zirconium niobium nitride (Zr₂NbN₃) (P3̄m1, no. 164) by DFT-PBE => electronic density of states near the Fermi level (within about 0.2 eV) 0.378 states/eV per atom
tantalum niobium nitride (TaNbN₂) (Imm2, no. 44) by SCAN (remark: doubtful) => electronic density of states near the Fermi level (within about 0.2 eV) 0.045 states/eV per atom
hafnium nickel antimonide (HfNi₂Sb) (P6₃/mmc, no. 194) by DFT (LDA) => electronic density of states near the Fermi level (within about 0.2 eV) 0.694 states/eV per atom
V2Se5 (I4/mmm) by RPBE => electronic density of states near the Fermi level (within about 0.2 eV) 0.738 states/eV per atom